Computed values

Crystal	Space group	System	Method	Remark	Result
Zn2SnGeAs4	I-4	Pb_Sn center, site fraction 1/5	DD-r2SCANH	-	calculated largest eigenvalue gap in the neighborhood of the Fermi level 0.757 eV; calculated occupied-unoccupied gap 0.757 eV
Ca4Mg4Si3Ge	I4mm	-	MS0	doubtful: it includes the strain energy of another functional's geometry	E_form -0.43 eV per atom